First-principles data

low quartz (silicon(IV) oxide), N–C defect pair (N_O–C_Si), charge -1, C1 symmetry, local vibrational mode: the 3rd highest of 4, in a phonon gap by r2SCAN meta-GGA (remark: its lab check passed, but had no case like this; the structure may be metastable in r2SCAN) → harmonic wavenumber 978 cm-1, harmonic wavenumber (¹⁵N in place of ¹⁴N at the defect's N) 976 cm-1, harmonic wavenumber (¹³C in place of ¹²C at the defect's C) 974 cm-1
bare Si(100), with buckled dimers (p(2×2)), band of the C-H stretch of CH2 bonded to C and N (mixed with the symmetric C-H stretch of CH3 bonded to N; the lower in wavenumber of 2 such; 2 modes per cell) at the reacting site after the step Hf(NEtMe)4 → Hf(NEtMe)3* + NEtMe*, 1.2 nm² cell by r²SCAN+rVV10 (remark: the product may have lower forms) → harmonic wavenumber (intensity-weighted mean) 2911 cm-1, anharmonic wavenumber (Morse estimate) 2776 cm-1, harmonic wavenumber with D in place of H 2124 cm-1
β-Si3N4(0001) (NH2: 6.0 nm⁻², NH: 6.0 nm⁻²), gain peak (mostly the less bonded N-H stretch of hydrogen-bonded NH2 bonded to Si) in the infrared difference spectrum (after less before, reacting groups only, field normal to the surface, 20 cm-1 line width) of the step N-H* + Hf(NMe2)4 → N-Hf(NMe2)3* + HNMe2, in-plane cell area of 1.5 nm² by r²SCAN+rVV10 (remark: such values missed their lab check in r2SCAN+rVV10; the product may have lower forms) → harmonic wavenumber 3575 cm-1